Computed values

r²SCAN+rVV10 gives K2CdBr4 (P21) a formation energy relative to the convex hull of 39 meV per atom, a cohesive energy Ec of 2.86 eV atom⁻¹ and a ρ_calc of 3.56 g/cm3.